formula & case & method & remark & energy of the final state with respect to the neutral dangling bond plus free H₂ [eV] & reaction energy at infinite separation of reactants and products [eV] \\
\hline
Si3≡C• dangling bond near the SiO₂/4H-SiC polar-face interfaces, model 2 & 0.8 Å into the 4H-SiC from interface 2, the C face, (000-1), of 4H-SiC against SiO2, total charge 0, reaction: C• + H2 → C-H + H & hybrid DFT (HSE06) & one path at one site in one model; this method missed its lab check & 0.77 & 0.11 \\